Calculated properties

A Ga atom (bonded to 4 O; 2.91 Å from the defect) at interstitial H (charge -1; as H on metal; nearest metals Zn at 1.7 Å, Ga at 1.7 Å, Zn at 2.5 Å, Ga at 2.9 Å and Ga at 3.1 Å) in amorphous oxide of Ga and Zn in the atomic ratio 5:1 was studied in LAK on r²SCAN geometries (remark: such values missed their lab check; a learned potential made the glass; usually not the lowest form at this charge), where its quadrupole coupling C_Q of ⁷¹Ga equals -18.4 MHz. A Ga atom (bonded to 5 O; 3.19 Å from the defect) at an O vacancy holding one H (charge +1; as H on metal; the missing O was bonded to 3 Ga; nearest metals Ga at 1.9 Å, Ga at 2.1 Å, Ga at 2.1 Å, Ga at 3.0 Å and Ga at 3.2 Å) in non-crystalline Ga2O3 was studied in LAK on r²SCAN geometries (remark: such values missed their lab check; a learned potential made the glass), where its quadrupole coupling C_Q of ⁷¹Ga equals 16.9 MHz. Within r²SCAN, a Ga atom (bonded to 4 O; 2.36 Å from the defect) at interstitial H (charge -1; as a hydroxyl; nearest metals Ga at 2.4 Å, Zn at 2.5 Å, In at 2.6 Å, In at 2.8 Å and In at 2.9 Å) in amorphous multicomponent oxide with In, Ga and Zn cations in a mole ratio of 3:1:1 (remark: such values missed their lab check; a learned potential made the glass; it may ionize in a larger cell; metals trap two of the electrons, and in HSE06 such forms are almost never as stable as charge +1; includes a lasting rearrangement of the glass) is found to have a quadrupole coupling C_Q of ⁷¹Ga of 25.3 MHz and a field-gradient asymmetry η of 0.22. A Ga atom (with a share of the trapped electrons; neighbours O at 1.96, 2.05, 2.05 and 2.16 Å; nearest metal Ga at 2.88 Å; 1.78 Å from the defect) at an O vacancy (charge 0; the missing O was bonded to 1 In and 2 Ga; nearest metals Ga at 1.8 Å, In at 1.8 Å, Ga at 2.6 Å, Ga at 3.3 Å and Ga at 3.3 Å) in amorphous multicomponent oxide with In, Ga and Zn cations in a mole ratio of 1:4:1 was studied in LAK on r²SCAN geometries (remark: such values missed their lab check; a learned potential made the glass), where its quadrupole coupling C_Q of ⁷¹Ga equals -6.9 MHz and its field-gradient asymmetry η equals 0.70. A Ga atom (bonded to 4 O; 3.92 Å from the defect) at an O vacancy with one H 3.9 Å away (charge -1; as H on metal; the missing O was bonded to 4 Zn; the metals nearest to the vacant site are Zn at 1.6 Å, Zn at 1.8 Å, Zn at 1.9 Å, Zn at 2.1 Å and Zn at 2.9 Å) in amorphous oxide of Ga and Zn in the atomic ratio 1:2 was studied in r²SCAN (remark: such values missed their lab check; a learned potential made the glass; it may ionize in a larger cell; metals trap two of the electrons, and in HSE06 such forms are almost never as stable as charge +1), where its quadrupole coupling C_Q of ⁷¹Ga equals 17.1 MHz and its field-gradient asymmetry η equals 0.64. Within r²SCAN with semicore states, a Ga atom (bonded to 4 O at 1.83 to 1.96 Å) in amorphous Ga-Zn oxide (Ga:Zn = 1:1) (defect-free, quenched sample 5) (remark: such values missed their lab check; a learned potential made the glass) is found to have a quadrupole coupling C_Q of ⁷¹Ga of -23.6 MHz. A Ga atom (bonded to 4 O; to 5 O without the defect; 2.45 Å from the defect) at an O vacancy holding one H (charge +1; as H on metal; the missing O was bonded to 1 In, 1 Ga and 1 Zn; nearest metals In at 1.7 Å, Zn at 2.1 Å, Ga at 2.4 Å, In at 3.2 Å and In at 3.4 Å) in amorphous In-Ga-Zn oxide (In:Ga:Zn = 2:3:1) was studied in LAK on r²SCAN geometries (remark: such values missed their lab check; a learned potential made the glass; includes a lasting rearrangement of the glass), where its quadrupole coupling C_Q of ⁷¹Ga equals 13.8 MHz. A Ga atom (bonded to 4 O; 3.54 Å from the defect) at an O vacancy holding two H (charge 0; as two H on metals; the missing O was bonded to 2 In and 1 Ga; nearest metals Ga at 1.9 Å, In at 2.0 Å, In at 2.1 Å, In at 3.4 Å and In at 3.8 Å) in amorphous oxide of In and Ga in the atomic ratio 2:1 was studied in HSE06 on r²SCAN geometries (remark: such values missed their lab check; a learned potential made the glass; the structure isn't a minimum in HSE06; includes a lasting rearrangement of the glass; the sign means little, as η is near 1), where its quadrupole coupling C_Q of ⁷¹Ga equals -19.3 MHz.